Relaxed structures from a DFT study of CH3CHO adsorbed on Ir(100)

They can include metastable forms and reference structures, such as a clean host or a free molecule. Learned potentials proposed many of the starting structures, and made any amorphous part.

A slab (C2H4Ir80O), relaxed in rev-vdW-DF2 with the first 48 atoms held:
87
Lattice="10.9144 0 0 0 10.9144 0 0 0 25" pbc="T T F"
Ir 0 0 6
Ir 2.729 0 6
Ir 5.457 0 6
Ir 8.186 0 6
Ir 0 2.729 6
Ir 2.729 2.729 6
Ir 5.457 2.729 6
Ir 8.186 2.729 6
Ir 0 5.457 6
Ir 2.729 5.457 6
Ir 5.457 5.457 6
Ir 8.186 5.457 6
Ir 0 8.186 6
Ir 2.729 8.186 6
Ir 5.457 8.186 6
Ir 8.186 8.186 6
Ir 1.364 1.364 7.929
Ir 4.093 1.364 7.929
Ir 6.822 1.364 7.929
Ir 9.55 1.364 7.929
Ir 1.364 4.093 7.929
Ir 4.093 4.093 7.929
Ir 6.822 4.093 7.929
Ir 9.55 4.093 7.929
Ir 1.364 6.822 7.929
Ir 4.093 6.822 7.929
Ir 6.822 6.822 7.929
Ir 9.55 6.822 7.929
Ir 1.364 9.55 7.929
Ir 4.093 9.55 7.929
Ir 6.822 9.55 7.929
Ir 9.55 9.55 7.929
Ir 0 0 9.859
Ir 2.729 0 9.859
Ir 5.457 0 9.859
Ir 8.186 0 9.859
Ir 0 2.729 9.859
Ir 2.729 2.729 9.859
Ir 5.457 2.729 9.859
Ir 8.186 2.729 9.859
Ir 0 5.457 9.859
Ir 2.729 5.457 9.859
Ir 5.457 5.457 9.859
Ir 8.186 5.457 9.859
Ir 0 8.186 9.859
Ir 2.729 8.186 9.859
Ir 5.457 8.186 9.859
Ir 8.186 8.186 9.859
Ir 1.357 1.355 11.81
Ir 4.09 1.372 11.829
Ir 6.831 1.356 11.811
Ir 9.551 1.366 11.829
Ir 1.363 4.088 11.816
Ir 4.09 4.106 11.813
Ir 6.824 4.086 11.817
Ir 9.553 4.085 11.824
Ir 1.38 6.807 11.83
Ir 4.095 6.832 11.818
Ir 6.81 6.807 11.832
Ir 9.55 6.821 11.811
Ir 1.363 9.546 11.806
Ir 6.824 9.548 11.811
Ir 4.095 9.56 11.813
Ir 9.549 9.551 11.814
Ir 5.462 0 13.638
Ir 8.173 2.721 13.645
Ir 8.203 5.457 13.636
Ir 10.901 5.468 13.637
Ir 0.001 8.188 13.636
Ir 2.727 8.202 13.635
Ir 5.459 8.203 13.635
Ir 8.188 8.188 13.637
Ir 0 10.896 13.636
Ir 2.728 10.901 13.638
Ir 8.182 10.913 13.638
Ir 0.001 2.72 13.66
Ir 2.756 2.738 13.749
Ir 5.435 2.752 13.7
Ir 2.673 5.487 13.694
Ir 5.524 5.477 13.694
H 1.343 2.683 14.863
C 4.122 3.487 15.155
O 4.097 4.895 15.172
H 4.187 1.853 16.555
C 4.171 2.949 16.558
H 3.288 3.3 17.118
H 5.072 3.327 17.069

A slab (C2H4Ir80O), relaxed in rev-vdW-DF2 with the first 48 atoms held:
87
Lattice="10.9144 0 0 0 10.9144 0 0 0 25" pbc="T T F"
Ir 0 0 6
Ir 2.729 0 6
Ir 5.457 0 6
Ir 8.186 0 6
Ir 0 2.729 6
Ir 2.729 2.729 6
Ir 5.457 2.729 6
Ir 8.186 2.729 6
Ir 0 5.457 6
Ir 2.729 5.457 6
Ir 5.457 5.457 6
Ir 8.186 5.457 6
Ir 0 8.186 6
Ir 2.729 8.186 6
Ir 5.457 8.186 6
Ir 8.186 8.186 6
Ir 1.364 1.364 7.929
Ir 4.093 1.364 7.929
Ir 6.822 1.364 7.929
Ir 9.55 1.364 7.929
Ir 1.364 4.093 7.929
Ir 4.093 4.093 7.929
Ir 6.822 4.093 7.929
Ir 9.55 4.093 7.929
Ir 1.364 6.822 7.929
Ir 4.093 6.822 7.929
Ir 6.822 6.822 7.929
Ir 9.55 6.822 7.929
Ir 1.364 9.55 7.929
Ir 4.093 9.55 7.929
Ir 6.822 9.55 7.929
Ir 9.55 9.55 7.929
Ir 0 0 9.859
Ir 2.729 0 9.859
Ir 5.457 0 9.859
Ir 8.186 0 9.859
Ir 0 2.729 9.859
Ir 2.729 2.729 9.859
Ir 5.457 2.729 9.859
Ir 8.186 2.729 9.859
Ir 0 5.457 9.859
Ir 2.729 5.457 9.859
Ir 5.457 5.457 9.859
Ir 8.186 5.457 9.859
Ir 0 8.186 9.859
Ir 2.729 8.186 9.859
Ir 5.457 8.186 9.859
Ir 8.186 8.186 9.859
Ir 1.383 1.347 11.849
Ir 4.077 1.348 11.848
Ir 6.816 1.372 11.807
Ir 9.553 1.371 11.807
Ir 1.363 4.091 11.817
Ir 4.094 4.09 11.816
Ir 6.823 4.093 11.816
Ir 9.547 4.094 11.815
Ir 1.367 6.823 11.828
Ir 4.094 6.82 11.826
Ir 6.823 6.816 11.813
Ir 9.55 6.816 11.81
Ir 4.095 9.548 11.832
Ir 6.823 9.548 11.806
Ir 9.549 9.549 11.807
Ir 1.363 9.551 11.83
Ir 5.496 0.001 13.636
Ir 8.182 0.001 13.629
Ir 10.872 0.007 13.634
Ir 5.46 2.731 13.64
Ir 8.186 2.725 13.637
Ir 10.909 2.732 13.637
Ir 2.729 2.757 13.649
Ir 2.728 5.454 13.642
Ir 5.459 5.456 13.638
Ir 8.187 5.459 13.639
Ir 10.912 5.455 13.637
Ir 5.479 8.182 13.634
Ir 8.189 8.184 13.633
Ir 10.891 8.183 13.636
Ir 2.727 0.003 13.73
Ir 2.716 8.191 13.695
O 2.64 10.331 15.618
C 2.741 8.958 15.695
H 3.784 8.672 15.965
H 0.685 8.567 16.26
C 1.708 8.358 16.622
H 1.842 7.271 16.701
H 1.812 8.81 17.624

A slab (C2H4Ir80O), relaxed in rev-vdW-DF2 with the first 48 atoms held:
87
Lattice="10.9144 0 0 0 10.9144 0 0 0 25" pbc="T T F"
Ir 0 0 6
Ir 2.729 0 6
Ir 5.457 0 6
Ir 8.186 0 6
Ir 0 2.729 6
Ir 2.729 2.729 6
Ir 5.457 2.729 6
Ir 8.186 2.729 6
Ir 0 5.457 6
Ir 2.729 5.457 6
Ir 5.457 5.457 6
Ir 8.186 5.457 6
Ir 0 8.186 6
Ir 2.729 8.186 6
Ir 5.457 8.186 6
Ir 8.186 8.186 6
Ir 1.364 1.364 7.929
Ir 4.093 1.364 7.929
Ir 6.822 1.364 7.929
Ir 9.55 1.364 7.929
Ir 1.364 4.093 7.929
Ir 4.093 4.093 7.929
Ir 6.822 4.093 7.929
Ir 9.55 4.093 7.929
Ir 1.364 6.822 7.929
Ir 4.093 6.822 7.929
Ir 6.822 6.822 7.929
Ir 9.55 6.822 7.929
Ir 1.364 9.55 7.929
Ir 4.093 9.55 7.929
Ir 6.822 9.55 7.929
Ir 9.55 9.55 7.929
Ir 0 0 9.859
Ir 2.729 0 9.859
Ir 5.457 0 9.859
Ir 8.186 0 9.859
Ir 0 2.729 9.859
Ir 2.729 2.729 9.859
Ir 5.457 2.729 9.859
Ir 8.186 2.729 9.859
Ir 0 5.457 9.859
Ir 2.729 5.457 9.859
Ir 5.457 5.457 9.859
Ir 8.186 5.457 9.859
Ir 0 8.186 9.859
Ir 2.729 8.186 9.859
Ir 5.457 8.186 9.859
Ir 8.186 8.186 9.859
Ir 1.369 1.361 11.813
Ir 4.104 1.363 11.825
Ir 6.832 1.364 11.827
Ir 9.549 1.366 11.818
Ir 1.359 4.095 11.812
Ir 4.099 4.088 11.823
Ir 6.821 4.098 11.821
Ir 9.53 4.071 11.846
Ir 1.366 6.819 11.818
Ir 4.091 6.826 11.813
Ir 6.82 6.825 11.814
Ir 9.557 6.81 11.81
Ir 1.375 9.547 11.816
Ir 9.555 9.545 11.8
Ir 4.095 9.555 11.827
Ir 6.812 9.555 11.825
Ir 2.735 0 13.645
Ir 0.011 2.722 13.644
Ir 2.709 2.731 13.634
Ir 0 5.456 13.641
Ir 2.725 5.461 13.638
Ir 5.451 5.481 13.632
Ir 8.181 5.463 13.641
Ir 0.001 8.184 13.635
Ir 2.733 8.186 13.638
Ir 5.461 8.194 13.647
Ir 8.193 8.166 13.626
Ir 0.021 10.905 13.63
Ir 8.25 10.86 13.633
Ir 5.517 0.031 13.737
Ir 8.214 2.715 13.718
Ir 5.384 2.768 13.669
O 6.641 2.298 15.245
C 6.216 0.963 15.556
H 8.215 0.04 15.779
H 5.281 1.064 16.136
C 7.262 0.224 16.351
H 6.884 10.16 16.675
H 7.564 0.825 17.227

A slab (C2H4Ir80O), relaxed in rev-vdW-DF2 with the first 48 atoms held:
87
Lattice="10.9144 0 0 0 10.9144 0 0 0 25" pbc="T T F"
Ir 0 0 6
Ir 2.729 0 6
Ir 5.457 0 6
Ir 8.186 0 6
Ir 0 2.729 6
Ir 2.729 2.729 6
Ir 5.457 2.729 6
Ir 8.186 2.729 6
Ir 0 5.457 6
Ir 2.729 5.457 6
Ir 5.457 5.457 6
Ir 8.186 5.457 6
Ir 0 8.186 6
Ir 2.729 8.186 6
Ir 5.457 8.186 6
Ir 8.186 8.186 6
Ir 1.364 1.364 7.929
Ir 4.093 1.364 7.929
Ir 6.822 1.364 7.929
Ir 9.55 1.364 7.929
Ir 1.364 4.093 7.929
Ir 4.093 4.093 7.929
Ir 6.822 4.093 7.929
Ir 9.55 4.093 7.929
Ir 1.364 6.822 7.929
Ir 4.093 6.822 7.929
Ir 6.822 6.822 7.929
Ir 9.55 6.822 7.929
Ir 1.364 9.55 7.929
Ir 4.093 9.55 7.929
Ir 6.822 9.55 7.929
Ir 9.55 9.55 7.929
Ir 0 0 9.859
Ir 2.729 0 9.859
Ir 5.457 0 9.859
Ir 8.186 0 9.859
Ir 0 2.729 9.859
Ir 2.729 2.729 9.859
Ir 5.457 2.729 9.859
Ir 8.186 2.729 9.859
Ir 0 5.457 9.859
Ir 2.729 5.457 9.859
Ir 5.457 5.457 9.859
Ir 8.186 5.457 9.859
Ir 0 8.186 9.859
Ir 2.729 8.186 9.859
Ir 5.457 8.186 9.859
Ir 8.186 8.186 9.859
Ir 1.362 1.365 11.816
Ir 4.092 1.361 11.816
Ir 6.822 1.362 11.817
Ir 9.553 1.365 11.815
Ir 1.363 4.087 11.813
Ir 4.092 4.092 11.826
Ir 6.819 4.095 11.828
Ir 9.55 4.087 11.81
Ir 1.363 6.819 11.807
Ir 4.091 6.82 11.832
Ir 6.823 6.822 11.83
Ir 9.552 6.821 11.807
Ir 4.109 9.534 11.848
Ir 6.803 9.533 11.849
Ir 1.37 9.558 11.807
Ir 9.548 9.557 11.807
Ir 2.725 0.003 13.64
Ir 5.457 0.028 13.649
Ir 8.192 0.004 13.637
Ir -0.001 2.73 13.639
Ir 2.727 2.728 13.638
Ir 5.457 2.725 13.642
Ir 8.189 2.726 13.637
Ir 2.707 5.453 13.634
Ir 8.209 5.454 13.635
Ir 10.912 5.455 13.633
Ir 0.004 8.187 13.629
Ir 2.69 8.187 13.636
Ir 8.228 8.193 13.634
Ir 0 10.911 13.637
Ir 5.47 5.462 13.695
Ir 5.458 8.189 13.73
O 5.545 7.601 15.619
C 5.442 6.228 15.695
H 4.398 5.943 15.963
H 7.495 5.833 16.266
C 6.471 5.625 16.625
H 6.335 4.538 16.703
H 6.365 6.078 17.627
